Compound	System	Theory	Remark	Polarization induced by 1 MV/cm (normal to the film, in the softer sense) [μC/cm²]	Energy density stored at 1 MV/cm (normal to the film, in the softer sense) [J/cm³]
4-formula-unit SrTiO₃ perovskite supercell with 1 Ba substituted for Sr	(001) film clamped to the lattice of SrVO3, space group Cmm2, pseudocubic axes a ≤ b, single domain at 0 K and fixed strain	r2SCAN+rVV10 with PBEsol's Born charges and ε∞	this method missed its lab check; for one orientation of the dopants; the cell is polar, so this may be a frozen ferroelectric's response; r2SCAN+rVV10 missed a lab check of how strain shifts anatase's soft mode; omits the quantum motion that keeps real SrTiO3 non-polar	3.32	1.65
rutile TiO2 with 1 Mg for Ti and 1 O vacancy in 8 formula units	lowest arrangement found, (110) film clamped to the lattice of SnO2, space group P1, the ideal rutile cell's axes a ≤ b, single domain at 0 K and fixed strain	PBEsol	the same calculation in r2SCAN+rVV10 missed its lab check; for one orientation of the dopants; the cell is polar, so this may be a frozen ferroelectric's response; r2SCAN+rVV10 missed a lab check of how strain shifts anatase's soft mode; undoped rutile TiO2 comes out much too soft	2.83	1.41
rutile TiO2 with 2 Y for Ti and 1 O vacancy in 8 formula units	lowest arrangement found, (110) film clamped to the lattice of MoO2, space group P1, the ideal rutile cell's axes a ≤ b, single domain at 0 K and fixed strain	r2SCAN+rVV10 with PBEsol's Born charges and ε∞	this method missed its lab check; the rutile cell is partly reconstructed; functionals give different space groups; for one orientation of the dopants; r2SCAN+rVV10 missed a lab check of how strain shifts anatase's soft mode; undoped rutile TiO2 comes out much too soft	1.04	0.52
perovskite SrTiO3 with 1 Hf for Ti in 4 formula units	(110) film at +2% biaxial strain, space group P1, pseudocubic axes a ≤ b, single domain at 0 K and fixed strain	r2SCAN+rVV10 with PBEsol's Born charges and ε∞	this method missed its lab check; for one orientation of the dopants; the field probably drives it into or near another form; the cell is polar, so this may be a frozen ferroelectric's response; r2SCAN+rVV10 missed a lab check of how strain shifts anatase's soft mode; omits the quantum motion that keeps real SrTiO3 non-polar	17.33	8.52
rutile TiO₂ with 1 Al_Ti and 1 H_i per 8-f.u. cell	single-domain (110) thin film coherent with RuO₂, at 0 K and constant strain, energetically preferred among sampled configurations, P1 structure, axes a ≤ b of the rutile parent cell	LDA	the same calculation in r2SCAN+rVV10 missed its lab check; the cell is polar, so this may be a frozen ferroelectric's response; r2SCAN+rVV10 missed a lab check of how strain shifts anatase's soft mode; undoped rutile TiO2 comes out much too soft	14.54	7.30
rutile TiO₂ with 2 Ti replaced by Al and 1 oxygen vacancy in a supercell of 8 formula units	fully strained single-domain (101) epilayer on IrO₂, lowest-energy configuration sampled, SG P1, axes as in ideal rutile, at 0 K and constant strain	LDA	the same calculation in r2SCAN+rVV10 missed its lab check; r2SCAN+rVV10 missed a lab check of how strain shifts anatase's soft mode; undoped rutile TiO2 comes out much too soft	5.26	2.61
rutile-phase TiO₂ containing 1 Al and 1 Ta in place of Ti atoms per 8 formula units	(001) film, biaxial strain η = -2%, minimum-energy configuration among those sampled, Cm space group, ideal rutile coordinates with a ≤ b, single domain, strain-clamped, at 0 K	r2SCAN+rVV10 with PBEsol's Born charges and ε∞	this method missed its lab check; the cell is polar, so this may be a frozen ferroelectric's response; r2SCAN+rVV10 missed a lab check of how strain shifts anatase's soft mode; undoped rutile TiO2 comes out much too soft	7.50	3.74
rutile TiO₂ with 2 Ti replaced by Ga and 1 oxygen vacancy in a supercell of 8 formula units	(110) film, biaxial strain η = -2%, minimum-energy configuration among those sampled, Cm space group, ideal rutile coordinates with a ≤ b, single domain, strain-clamped, at 0 K	LDA	the same calculation in r2SCAN+rVV10 missed its lab check; for one orientation of the dopants; the cell is polar, so this may be a frozen ferroelectric's response; r2SCAN+rVV10 missed a lab check of how strain shifts anatase's soft mode; undoped rutile TiO2 comes out much too soft	10.10	4.83